Calculated properties

Task: estimate the PBEsol0 result for SnSb2O6 (space group R3) (R3 order with 80% unlike pairs) (remark: doubtful: it includes the strain energy of another functional's geometry).
Answer: energy relative to the R3 order with 50% unlike pairs -0.018 meV/atom